DFT results

formula	case	method	remark	log10 of the defect's diffusivity in cm²/s (charge +1, at 100 °C)	log10 of the defect's diffusivity in cm²/s (charge +1, at 200 °C)	log10 of the defect's diffusivity in cm²/s (charge +1, at 300 °C)	log10 of the defect's diffusivity in cm²/s (charge +1, at 400 °C)
H_i in amorphous InGaZnO$_4$ generated with a cooling rate of 3 K/ps	simulation cell of 168 atoms, sample ID 1	DD-PBE0 + transition-state theory with r2SCAN prefactors	a learned potential made the glass; the activation energy is too high, to judge by measurements; corrected for the glass's own relaxation	-18.8	-14.9	-12.4	-10.6
interstitial H in amorphous In-W-O with an In/W atomic ratio of 5/1	simulation cell of 165 atoms, sample ID 1	HSE06 (relaxed in HSE06) + transition-state theory with r2SCAN prefactors	a learned potential made the glass; the activation energy is too high, to judge by measurements on In-Ga-Zn oxides	-19.0	-15.3	-12.8	-11.1